Simulation summary

Calculations on an O vacancy with 2 N in place of 2 O beside it near the interface of amorphous HfO2 on amorphous In2O3 (2.0 Å into the amorphous HfO2 from interface 1) with HISS (remark: one site in one model; the defect moves or rebonds away from this site; a nearby site is lower; a lower state of another sort isn't counted; an unsure charge correction; the same calculation in HSE06 missed its lab check) yield a transition level above valence band of amorphous In2O3 (+6/+2) of 2.45 eV.